Simulation summary

* adsorbate-free amorphous HfO2, etch step *OH + *OH → *O + H2O(g) (H2O forming from OH and a neighbouring OH; once the site has reacted with 2 HBr), lateral cell area of 1.19 nm²: r2SCAN+rVV10 (remark: one patch of a glass that a learned potential made) QTAIM charge of the reacting H atom in the transition state 0.63 e